Simulation summary

potassium cyanamide (K2CN2) (No. 12) by rVV10 (remark: doubtful: it includes the strain energy of another functional's geometry) → formation energy per atom -0.6 eV/atom
Ir2Si3 (No. 194) by DFT-LDA → formation energy per atom -0.6 eV/atom